Computed values

PBEsol run on tetragonal La3Ge(001) slab [#86] finished: surface energy = 0.91 J/m²
r2SCAN run on hexagonal Sn3ZnZr5 [#193] finished: volume = 21.3 Å³ per atom
r2SCAN run on orthorhombic LaPS3 [#33] finished: formation energy = -1.36 eV per atom
r2SCAN run on double perovskite MoLa2LiO6(10-2) slab finished: surface energy = 0.93 J/m²
HSE06 run on SrB4O6F2 [P-1] finished: theoretical least direct gap = 7.82 eV
r2SCAN run on GdNi2B2 [I4/mmm] finished: volume = 12.1 Å³ per atom
r2SCAN run on α-AlPO4 finished: net magnetic moment = 0.00 μB per atom
r2SCAN run on HfZrN2 [R-3m] finished: formation energy = -1.92 eV per atom
PBEsol run on cubic GaTi6Sb [#200] finished: density = 6.05 g/cm³, energy above competing phases = 17 meV/atom, states at Fermi level = 1.49 per eV per atom
r2SCAN run on tetragonal OsCuBa2O6(213) slab [#139] finished: surface energy = 0.67 J/m²
r2SCAN run on BaIn6 [Cmmm], (100) surface finished: work function = 3.70 eV
r2SCAN run on tetragonal PdCoP [#129] finished: formation energy = -0.55 eV per atom
HSE06 run on AgPt2Se3 [P-3m1] finished: formation energy = -0.43 eV per atom
r2SCAN run on monoclinic Ti8C3N2 [#12] finished: net magnetic moment = 0.00 μB per atom
r2SCAN run on orthorhombic Ag2AsSe3 [#44] finished: shear modulus = 9 GPa, Young's modulus = 25 GPa
r2SCAN run on trigonal Ir2AlO6 [#150] finished: bulk modulus = 262 GPa